hafnium tantalum oxide (HfTa2O7) (Pnma); r²SCAN+rVV10; cell volume per atom 12.2 Å^3/atom
Ti6CN3 (P21/m); r²SCAN+DMFT at 600 K with a fixed double counting; spectral weight on magnetic ions normalised to the total at the poorer edge of the DMFT energy gap, assigned 0 if there is no gap or a broad band sets it 0.00 %
TiTa2NbFe8Sn4 (P4/mmm); r2SCAN meta-GGA; max. atomic moment 2.02 μB; saturation magnetic polarisation Js 0.00 T; abs(P(EF)) 0.00 %
Ag4P3 (R-3); r²SCAN+rVV10; formation energy from the elements 0.18 eV atom⁻¹
palladium carbide (PdC) (P3); r²SCAN+rVV10; cell volume per atom 12.1 Å^3/atom
lithium copper manganese selenide (LiCuMn3Se4) (P3m1); r2SCAN meta-GGA; formation energy from the elements -0.87 eV atom⁻¹
Ca2YP (P4/nmm); r2SCAN meta-GGA; formation energy from the elements -0.90 eV atom⁻¹
CoFeInO4 (R3m); r²SCAN+U; bulk modulus K 173 GPa